compound, space group, theory, result
rhombohedral EuPtAl2, "R3m, No. 160", MACE-MPA-0 (machine-learned potential), "G_H 35.51 GPa; Young's modulus E in the Hill approximation 90.76 GPa; total energy with respect to the Cmcm structure 95.67 meV/atom; ν_VRH 0.278; speed of sound (longitudinal, polycrystalline) 3.921 km/s; transverse wave speed c_T in a polycrystalline solid 2.175 km/s"
cubic ZrAu2Al, "Fm-3m, No. 225", PET-OMAD-S (machine-learned potential), G_H 16.10 GPa; Young's modulus E in the Hill approximation 46.49 GPa; c11 148.8 GPa; c12 131.0 GPa; c44 23.95 GPa; ν_VRH 0.443
tetragonal Ti4CrFe3, "P4/mmm, No. 123", PET-OMat-S (machine-learned potential), G_H 81.71 GPa; Young's modulus E in the Hill approximation 209.7 GPa; c11 304.8 GPa; c12 94.00 GPa; c13 88.53 GPa; c33 299.1 GPa
NbTiCSi, R3m, PET-MAD-S 1.6 (machine-learned potential), G_H 104.1 GPa; Young's modulus E in the Hill approximation 259.9 GPa; c11 283.1 GPa; c12 98.48 GPa; c13 111.5 GPa; c33 354.1 GPa